Simulation summary

Task: estimate the r2SCAN result for Pb2Ga2S5 in Pbca.
Answer: computed smallest valence-to-conduction band separation at the same k-point 2.35 eV and computed Eg (with SOC) 1.72 eV